DFT results

Si2CGe (Pmn21), (100) slab, 4.9 Å film / PBEsol / surface formation energy 1.1 J m-2
MgScGe2 (Amm2), (010) slab, 8.1 Å film / PET-OMat-S (machine-learned potential) / surface formation energy 1.0 J m-2
α-hafnium, (10-10) slab, 11.0 Å film / PBE (remark: doubtful: it includes the strain energy of another functional's geometry) / surface formation energy 1.9 J m-2
MoGeSi (Pmn21), (100) surface, 5.1 Å film / PBE / surface formation energy 1.9 J m-2
rock-salt RbCl (Fm-3m), (001) surface, 10.0 Å film / LDA (remark: doubtful: it includes the strain energy of another functional's geometry) / surface formation energy 0.2 J m-2
CsCuO (Cmcm), (100) slab, 11.8 Å film / PET-OMat-S (machine-learned potential) / surface formation energy 0.2 J m-2
Ag3Sb (Pmmn), (100) slab, 9.6 Å film / PBE+D3(BJ) (remark: doubtful: it includes the strain energy of another functional's geometry) / surface formation energy 1.0 J m-2
corundum-type In2O3 (R-3c), (10-11) surface, 6.9 Å film / RPBE / surface formation energy 0.7 J m-2